Simulation summary

According to WC, monoclinic CO2 (Cc) (remark: doubtful: it includes the strain energy of another functional's geometry) has an E_f of -0.91 eV atom⁻¹.